r2SCAN+rVV10 predicts that the 180° wall between polar domains on the (11-20) plane of wurtzite SiC ({11-20} inversion domain boundary, biaxially strained by +2% in the plane normal to [0001]) (remark: this method missed its lab check) has a dilatation normal to the domain wall of 4 pm.